Computed values

Formula & Symmetry & Case & Theory & Remark & Result \\
\hline
cubic MgCuP & F4̄3m, No. 216 & (110) facet & r2SCAN & perhaps lowered by a distortion & surface energy 0.75 J/m2 \\
orthorhombic TiRhAs & Pnma, No. 62 & - & the RPA on formation and cohesion (on r²SCAN's orbitals) & from hcp Ti & formation energy by the RPA -0.93 eV per atom \\
rhombohedral CaSnF₆ & R3̄, No. 148 & - & r²SCAN+rVV10 & - & computed band gap 6.60 eV \\
AgMnF6 & P-1 & - & HSE06 & - & computed least direct gap 2.40 eV \\